DFT results

AuCu (B$_2$) with Cu richness of 0 by PBE -> mean work function ⟨φ⟩ 5.05 eV, work-function spread across facets 76 meV, average of the surface stress -0.224 N/m